DFT results

ordered Mg₀.₆Zn₀.₄ (space group Immm, no. 71) by r2SCAN → electronic DOS at the Fermi energy 0.27 per eV per atom
In₃Zn₂Ba₈ (space group P2/m, no. 10) by r2SCAN → total magnetic moment per atom 0.00 μB per atom
Ru₂EuSi₂ (space group I4/mmm, no. 139) by r2SCAN → n(Si 3p) per atom summed over filled states 2.6, Si 3p-band center vs. EF (occupied states) -3.34 eV
HgLi₃Na₃Br₈ (space group R-3m, no. 166) by r²SCAN+rVV10 → in-plane (ab) hole effective mass 1.7 m_0, hole effective mass along [001] 2.8 m_0